Computed values

cubic palladium diselenide by LDA -> electronic density of states near the Fermi level (within about 0.4 eV) 0.584 states/eV per atom
N₂TaW (No. 25) by GGA-PBE -> electronic density of states near the Fermi level (within about 0.4 eV) 0.401 states/eV per atom
CoNiSi₄ (No. 123), Zn atom occupying a Co lattice site, on 1 of 4 sublattice sites by LDA -> electronic density of states near the Fermi level (within about 0.4 eV) 0.262 states/eV per atom
SnSi4C3Ge2 (P3m1), neutral C vacancy (site 2 of 3), 30-atom cell by GFN1-xTB (tight binding) -> electronic density of states near the Fermi level (within about 0.4 eV) 0.157 states/eV per atom